DFT results

The point defect Li_W in 2H-S2W (No. 194) was studied in DD-RSH-CAM, where its minimum Li–S interatomic distance in charge state 0 equals 2.45 Å, its distance of the Li atom from the lattice site, charge 0 equals 0.01 Å, its minimum Li–S interatomic distance in charge state -1 equals 2.44 Å, its distance of the Li atom from the lattice site, charge -1 equals 0.02 Å, its minimum Li–S interatomic distance in charge state -2 equals 2.44 Å and its distance of the Li atom from the lattice site, charge -2 equals 0.05 Å.